Computed values

compound  symmetry  functional  remark  energy of mixing from Sc2ZnIn and Lu2ZnIn in the P4/mmm structure [meV/atom]
LuScZnIn  I4/mmm  LDA  doubtful: it includes the strain energy of another functional's geometry  6.162